A silicon substitutional on gallium adjacent to an oxygen vacancy defect in InGaZnO4 (IGZO) [P2/m] (Ga and Zn ordered in rows, charge +1, on the O site with 2 Ga at 1.88 to 2.15 Å and 2 Zn at 1.97 Å, atom: O with 1 Si at 1.63 Å and 2 Zn at 2.05 to 2.06 Å, 1.6 Å from the defect) was studied in HSE06 ΔSCF on r2SCAN geometries (remark: such values missed their lab check), where its O 1s binding energy shift with respect to the corresponding site in the pristine bulk equals 0.99 eV and its O 1s core-level shift with respect to the site-averaged pristine bulk value equals 1.05 eV.